First-principles data

| Crystal | Space group | System | Functional | out-of-plane strain normal to (0001) [%] |
|---|---|---|---|---|
| ferroelectric LiTaO$_3$ | R3c, no. 161 | (0001) plane strained biaxially by +1.2% | PBEsol | -0.710 |